PBEsol ΔSCF on r²SCAN+rVV10 geometries predicts that a Cl atom (in Cl5Si2; bonded to Si; one of 5 alike) of the adsorbed product of the step O-H* + Si2Cl6 → O-Si(SiCl3)Cl2* + HCl (SiCl3 = trichlorosilyl) on TiN(111) with a complete O monolayer at the would-be N positions and 1/3 ML of H bound to O (surface concentration Γ = 1.08 nm⁻²) (remark: its lab check passed, but had no case like this; an idealized termination; the product may have lower forms; the hole is probably overscreened in this small cell; a charge-transfer final state, so the main line may lie higher) has a Cl 2p3/2 core-level binding energy (CLBE, Fermi-level reference, aligned to one measured peak) of 200.45 eV. r²SCAN ΔSCF on r²SCAN+rVV10 geometries predicts that a Cl atom (in Cl2Nb; bonded to Nb, and to Mo of the surface; one of 2 alike) of reacted NbCl5 (split into Cl2Nb (on Mo) and 3 × Cl (on Mo)) on adsorbate-free Mo(110) (surface concentration Γ = 0.89 nm⁻²) (remark: its lab check passed, but had no case like this; other products may be lower) has a Cl 2p3/2 core-level binding energy (CLBE, Fermi-level reference, aligned to one measured peak) of 199.01 eV. r²SCAN ΔSCF on r²SCAN+rVV10 geometries gives a Cl atom (bonded to Ta; Cl-Ta 2.32 Å) of intact adsorbed TaCl5 on bare monoclinic HfO2(-111) (coverage 0.76 per nm²) (remark: its lab check passed, but had no case like this) a Cl 2p3/2 binding energy (referenced to the vacuum level of the adsorbate-free surface, calibrated to one measured line) of 203.79 eV. HSE06 ΔSCF on r²SCAN+rVV10 geometries predicts that a Cl atom (in Cl5Si2; bonded to Si; one of 5 alike) of the adsorbed product of the step O-H* + Si2Cl6 → O-Si(SiCl3)Cl2* + HCl (SiCl3 = trichlorosilyl) on Ge(100)-(2×1), with one OH and one H on each dimer, and every OH on the same side of the row (coverage 0.78 per nm²) (remark: its lab check passed, but had no case like this; the product may have lower forms) has a Cl 2p3/2 binding energy (referenced to the vacuum level of the adsorbate-free surface, calibrated to one measured line) of 205.32 eV.